Calculated properties

PBE run on Zn₄Pb₃GeO₈, 2D sheet (remark: doubtful: the cell and its end members may not have kept one structure) finished: mixing energy relative to isostructural ZnPbO₂ and ZnGeO₂ sheets = -16.96 meV/atom